Computed values

Q: What does PET-OMAD-S (machine-learned potential) give for Sc6Zn5Si (Cmmm) (remark: without LO-TO splitting)?
A: The top zone-centre optical mode is 306 cm^-1.

Task: estimate the MACE-MPA-0 (machine-learned potential) result for orthorhombic AgPtY (Cmcm) (remark: without LO-TO splitting).
Answer: top zone-centre optical mode 148 cm^-1